DFT results

Within DFT (LDA), Pd₄In₃Sn₃ intermetallic (P3m1) (remark: doubtful) is found to have a density of states within about 0.2 eV of the Fermi level of 0.362 states/eV per atom.

hafnium aluminum germanide (HfAlGe) (Cmcm) (-0.75% biaxial strain in the (001) plane) was studied in DFT (LDA), where its volume equals 17.0 Å³ per atom.

Co₃Ni₂Cu intermetallic (C2/m) was studied in DFT-r2SCAN, where its net magnetic moment equals 1.12 μB per atom.

Within MACE-MPA-0+D3(BJ) (machine-learned potential), MoH₃F₃ (R3m) (at 4 GPa) (remark: doubtful: it relaxed to a cell whose proportions differ from the given one's by over 8%) is found to have a volume of 8.1 Å³ per atom.

Within PET-MAD-S 1.6 (machine-learned potential), NbYCN (P6̄m2) is found to have a lowest optical phonon at the zone centre (negative if imaginary) of 110.6 cm⁻¹.

Within LAK, ordered Zr₀.₅Ti₀.₅O₂ (I4̄m2) (remark: doubtful: it includes the strain energy of another functional's geometry) is found to have a formation energy of -3.57 eV per atom. Experimentally, ZrTiO4 (Pbcn) has a formation enthalpy of -2024.1 kJ/mol (298 K).

Within mBEEF, CrPt intermetallic (P4/mmm) is found to have a volume of 13.8 Å³ per atom.

strontium silver tin sulfide (SrAg₂SnS₄) (I222) was studied in DFT-HSE06, where its longest distance from Sr to its first shell of neighbours equals 3.351 Å.

Within OFR2, CrRu₂Ni₉ intermetallic (P4/mmm) is found to have a net magnetic moment of 0.92 μB per atom.

C₆H₆N₂O₄S (Cc) was studied in r²SCAN+D3(BJ), where its formation energy equals -0.28 eV per atom.

Sc4Mn2Fe2Si3Ge (Pm) (-3% biaxial strain in the (010) plane) was studied in DFT-PBEsol, where its density of states within about 0.4 eV of the Fermi level equals 0.865 states/eV per atom, its spin polarisation near the Fermi level equals -31.87 %, its largest spin moment on one atom equals 1.880 μB, its energy relative to the unstrained cell equals 6.292 meV/atom and its mean in-plane stress, positive in tension equals -1.543 GPa.

Within DFT-PBEsol, SrGe₂Te₃ (P3̄m1) is found to have a mean electron effective mass of 0.16 electron masses.